First-principles data

melt-quenched amorphous InGaZnO4 (quench rate 3 K/ps), O atom (bonded to 2 In and 1 Ga; to 2 In, 1 Ga and 1 Zn without the defect; 2.88 Å from the defect) at an O vacancy holding two H (charge +2; as one H on metal and a hydroxyl; the missing O was bonded to 2 In and 1 Ga; nearest metals Ga at 1.9 Å, In at 2.0 Å, In at 2.3 Å, Ga at 3.3 Å and Zn at 3.6 Å) by HSE06 on r2SCAN geometries (remark: such values missed their lab check; a learned potential made the glass) => quadrupole coupling C_Q of ¹⁷O 3.82 MHz